* appearance of H⁺ from gaseous SO(OH)$_2$ under electron impact (co-products: SO$_2$(OH) + 2 e⁻), parent molecule: sulfurous acid: B2GP-PLYP-D3(BJ)//ωB97X-D3(BJ) (remark: not checked against measurements) thermochemical threshold energy at 0 K 17.19 eV
* gas-phase dissociative ionization e⁻ + Ru(chd)(CO) → Ru(chd) + CO⁺ + 2 e⁻, chd: 1,3-cyclohexadiene: ωB97M-V//ωB97X-D3(BJ) (remark: not checked against measurements) thermochemical threshold energy at 0 K 16.32 eV
* the gas-phase dissociative ionization e⁻ + TiEt → Ti⁺ + C2H5 + 2 e⁻: ωB97M-V//ωB97X-D3(BJ) (remark: not checked against measurements; unsure, as CCSD(T) disagrees) thermochemical threshold energy at 0 K 8.41 eV
* the gas-phase dissociative electron attachment e⁻ + AlH2(NH2) → AlH(NH2)⁻ + H: CCSD(T)//ωB97X-D3(BJ) (remark: not checked against measurements) thermochemical threshold energy at 0 K 2.66 eV
* gas-phase dissociative electron attachment e⁻ + BCl2(NMe3) → BCl2⁻ + NMe3: B2GP-PLYP-D3(BJ)//ωB97X-D3(BJ) (remark: not checked against measurements) thermochemical threshold energy at 0 K 0.22 eV
* gas-phase dissociative ionization e⁻ + InMe(OAc) → In(OAc)⁺ + CH3 + 2 e⁻: r2SCAN-D4//ωB97X-D3(BJ) (remark: not checked against measurements) thermochemical threshold energy at 0 K 9.31 eV
* gas-phase dissociative electron attachment e⁻ + Ge(iPr)Cl3 → Ge(iPr)Cl2⁻ + Cl: PBE0-D3(BJ)//ωB97X-D3(BJ) (remark: not checked against measurements) thermochemical threshold energy at 0 K 1.23 eV
* gas-phase dissociative electron attachment e⁻ + AlH2(OiPr) → AlH(OiPr)⁻ + H: PBE0-D3(BJ)//ωB97X-D3(BJ) (remark: not checked against measurements) thermochemical threshold energy at 0 K 2.27 eV
* appearance of F⁺ from gaseous HfHF$_2$ under electron impact (co-products: HfHF + 2 e⁻): B2GP-PLYP-D3(BJ)//ωB97X-D3(BJ) (remark: not checked against measurements) thermochemical threshold energy at 0 K 24.47 eV
* dissociative electron ionisation of an isolated HfOBr$_2$ molecule into HfOBr⁺, atomic bromine and 2 outgoing electrons: PBE0-D3(BJ)//ωB97X-D3(BJ) (remark: not checked against measurements) thermochemical threshold energy at 0 K 11.89 eV
* gas-phase dissociative electron attachment e⁻ + ZnEt(iBu) → Zn(iBu)⁻ + C2H5: r2SCAN-D4//ωB97X-D3(BJ) (remark: not checked against measurements) thermochemical threshold energy at 0 K 1.90 eV
* gas-phase ion-pair formation e⁻ + SiMe3(iBu) → SiMe2(iBu)⁺ + CH3⁻ + e⁻: PBE0-D3(BJ)//ωB97X-D3(BJ) (remark: not checked against measurements) thermochemical threshold energy at 0 K 9.78 eV
* electron-induced heterolytic dissociation LaCl$_3$(C$_2$H$_4$) → LaCl$_3$⁻ + C$_2$H$_4$⁺ in the gas phase: B2GP-PLYP-D3(BJ)//ωB97X-D3(BJ) (remark: not checked against measurements) thermochemical threshold energy at 0 K 9.56 eV
* gas-phase ion-pair formation e⁻ + AlMe(tBu) → Al(tBu)⁺ + CH3⁻ + e⁻: PBE0-D3(BJ)//ωB97X-D3(BJ) (remark: not checked against measurements) thermochemical threshold energy at 0 K 8.89 eV
* the gas-phase dissociative ionization e⁻ + InBr3(OMe2) → InBr2(OMe2) + Br⁺ + 2 e⁻: PBE0-D3(BJ)//ωB97X-D3(BJ) (remark: not checked against measurements) thermochemical threshold energy at 0 K 15.12 eV
* electron-impact ion-pair formation from gas-phase SnH$_3$(SH) yielding SnH$_3$⁺ and SH⁻: CCSD(T)//ωB97X-D3(BJ) (remark: not checked against measurements) thermochemical threshold energy at 0 K 8.46 eV